r2SCAN + harmonic transition-state theory gives a Si dangling bond (backed by three Si) near the interface of HfSiO4 on Si(001) (0.5 Å into the Si from interface 2, the lower (001) face of Si against HfSiO4, total charge 0, reaction: Si• + H2O → Si-OH + H) (remark: one path at one site in one model; the released atom ends up bonded, not free; an end point may not be fully relaxed; more than one step, with one saddle converged; the path dips below its end; only H's modes are counted; no tunnelling; not checked against measurements) a kinetic isotope effect on the reverse rate, hydrogen over deuterium (at 125 °C) of 3.2 and a kinetic isotope effect on the reverse rate, hydrogen over deuterium (at 400 °C) of 2.0.